Q: What does optPBE-vdW give for Ti3NbC2N2 (space group R-3m)?
A: The electronic DOS in a window of about ±0.2 eV centered on the Fermi energy is 0.391 states/eV per atom.

Q: What does HSE give for orthorhombic Fe4Co2PdNi (space group Amm2)?
A: The electronic DOS in a window of about ±0.2 eV centered on the Fermi energy is 0.332 states/eV per atom, the near-E_F spin polarization is -32.91 % and the maximum local spin moment is 3.331 μ_B.

Q: What does N12 give for tetragonal Ta2Ti2BiSb (space group I4mm) (remark: doubtful: it relaxed to a cell whose proportions differ from the given one's by over 8%)?
A: The electronic DOS in a window of about ±0.2 eV centered on the Fermi energy is 0.662 states/eV per atom.

Q: What does HSEsol give for MgZr4In5 (space group P4/mmm)?
A: The electronic DOS in a window of about ±0.2 eV centered on the Fermi energy is 0.438 states/eV per atom.

Q: What does GFN1-xTB (tight binding) give for monoclinic B4N2PSb (space group Cm)?
A: The electronic DOS in a window of about ±0.2 eV centered on the Fermi energy is 0.105 states/eV per atom.

Task: estimate the HSE result for orthorhombic TiTaIrNi5 (space group Pmm2) ((010)-plane biaxial strain: -0.5%) (remark: doubtful).
Answer: electronic DOS in a window of about ±0.2 eV centered on the Fermi energy 0.223 states/eV per atom

Q: What does HSE12s+SOC give for hexagonal ScTaPt4Ga2 (space group P-6m2) (under an applied pressure of 3 GPa)?
A: The electronic DOS in a window of about ±0.2 eV centered on the Fermi energy is 0.334 states/eV per atom.

Q: What does HSE give for hexagonal ZrS (zirconium monosulfide) (space group P-62m)?
A: The electronic DOS in a window of about ±0.2 eV centered on the Fermi energy is 0.186 states/eV per atom.

Task: estimate the GGA-PBEsol result for tetragonal Ba2TcSe4 (space group I4/mmm).
Answer: electronic DOS in a window of about ±0.2 eV centered on the Fermi energy 0.643 states/eV per atom

Q: What does GGA-PBEsol give for CsCoS2 (space group Immm) (-2.25% biaxial strain in the (100) plane, other dimensions held)?
A: The electronic DOS in a window of about ±0.2 eV centered on the Fermi energy is 0.682 states/eV per atom, the near-E_F spin polarization is -28.27 %, the maximum local spin moment is 0.453 μ_B, the energy difference ΔE with respect to the unstrained lattice is 4.593 meV per atom and the ⟨σ_∥⟩ (tension positive) is -1.231 GPa.

Q: What does HSE give for orthorhombic CsNaMgPb (space group Ama2) (ε_[001] = -1.5%, uniaxial) (remark: doubtful: the average over energy may be far from the value at the Fermi level itself, and can even change the other way)?
A: The electronic DOS in a window of about ±0.2 eV centered on the Fermi energy is 0.186 states/eV per atom.

Task: estimate the r2SCAN-L result for trigonal PdAu3Ga6 (space group P3m1).
Answer: electronic DOS in a window of about ±0.2 eV centered on the Fermi energy 0.318 states/eV per atom

Q: What does GGA-PBEsol give for rhombohedral Pt2Pb5 (space group R-3m)?
A: The electronic DOS in a window of about ±0.2 eV centered on the Fermi energy is 0.499 states/eV per atom, the arithmetic mean of the Voigt and Reuss shear moduli is 17.28 GPa, the VRH Young's modulus is 47.90 GPa, the elastic constant C11 is 95.41 GPa, the elastic constant C12 is 59.56 GPa and the elastic constant C13 is 61.06 GPa.

Task: estimate the PBEsol+D3(BJ) result for tetragonal Cu3SiTe4 (space group I-42m).
Answer: electronic DOS in a window of about ±0.2 eV centered on the Fermi energy 0.456 states/eV per atom

Task: estimate the r²SCAN result for AuAg (space group P21/m).
Answer: electronic DOS in a window of about ±0.2 eV centered on the Fermi energy 0.246 states/eV per atom and ⟨v_F⟩ 12.38 10⁵ m/s

Task: estimate the DFT-LDA result for Mg2Zr2AgPdIn2 (space group P-4m2).
Answer: electronic DOS in a window of about ±0.2 eV centered on the Fermi energy 0.419 states/eV per atom